First-principles data

r²SCAN+rVV10 predicts that Au2 Cl8 Re1 [No. 2] has a DOS at E_F with SOC of 0.46 per eV per atom.